[r2SCAN ΔSCF on r2SCAN+rVV10 geometries] adsorbate-free Si(100) with buckled Si-Si dimers in a p(2×2) arrangement, surface Si atom (bonded to 3 Si, and to N of the adsorbate; 0.4 Å below the adsorbate-free surface's top heavy atom) beside intact adsorbed HNEtMe, coverage 0.85 per nm²: Si 2p3/2 core-level binding energy (CLBE, from the surface's pre-adsorption vacuum level, aligned to one measured peak) = 104.94 eV, Si 2p3/2 core-level shift with respect to the substrate line = 0.70 eV, initial-state component of the Si 2p3/2 binding energy shift with respect to the substrate line = 0.57 eV, Si 2p3/2 final-state shift vs. the substrate line = 0.13 eV